First-principles data

Task: estimate the PBE+D3(BJ) result for CdI2-type HfSe₂ (+2% biaxial strain parallel to (0001)).
Answer: strain energy 7.322 meV per atom and average in-plane stress (tensile positive) 2.616 GPa

Q: What does DFT-LDA give for TiGe (P6₃/mmc, #194) (starting prototype: NiAs)?
A: The V/N is 16.9 A^3/atom.

Task: estimate the PET-OMat-S (machine-learned potential) result for NaBi₂ (Fd3̄m, #227).
Answer: G_VRH 4.66 GPa, VRH-averaged elastic modulus E 13.34 GPa, C11 33.45 GPa, C12 31.35 GPa, C44 11.02 GPa and Poisson's ratio (Voigt–Reuss–Hill average) 0.431

Q: What does DFT (PBEsol) give for AgAlAs₂P₂ (C2, #5) (under 1 GPa pressure) (remark: without LO-TO splitting)?
A: The highest phonon wavenumber at q = 0 (without LO–TO splitting) is 402 cm^-1.

Q: What does DFT (PBE) give for ordered Sn₀.₅Si₀.₅Se₂ (P2, #3) (remark: doubtful)?
A: The CBM effective mass is 1.26 m_0.

Q: What does PBE+D3(BJ) give for cubic ZnS?
A: The ΔE relative to P3m1 is -1.12 meV per atom.

Task: estimate the DFT-LDA result for HfTiSi2 (Pmc21) (+3% biaxial strain in the (001) plane).
Answer: maximum distance from Hf to its first-shell neighbors 2.903 angstrom and perpendicular strain ε⊥ along the (001) normal -2.460 %

Q: What does AM05 give for Ta₃GeSi₅ (Cm, #8)?
A: The mean density of states in a window of roughly ±0.2 eV centred on EF is 0.273 states/eV per atom.